First-principles data

According to r2SCAN, Th3InN in Pm-3m has a volume per atom of 25.1 Å^3/atom.
According to r2SCAN, Ca8Mn15CoP16 in P1 has a formation energy per atom of -0.96 eV per atom.